Computed values

* (Al, H) co-doped anatase TiO₂ (1 Al_Ti + 1 H_i in 8 f.u.), relaxed to zero stress, lowest-energy configuration sampled, SG P1, axes as in ideal anatase, a ≤ b: DFT-LDA (remark: the same calculation in r2SCAN+rVV10 missed its lab check) fractional soft-mode contribution to ε_ion along b 0.20